Measurements on Mo2N (I41/amd) find a = 4.21, c = 8.06 Å (tetragonal) and a density of 9.3 g/cm³ (β, tetragonal). LDA gives β-Mo2N a unit cell dimension a of 4.190 Å, a length of lattice vector c of 7.908 Å, a ρ_calc of 9.852 g/cm^3, a mean distance to the closest neighbouring atom of 2.061 Å, a shortest N–neighbor distance in the first coordination shell of 2.061 Å and a first-shell N bond distance (max.) of 2.097 Å.